{"compound": "zincblende BePo", "method": "PET-MAD-S 1.6 (machine-learned potential)", "average volume per atom [Å³ per atom]": 25.0}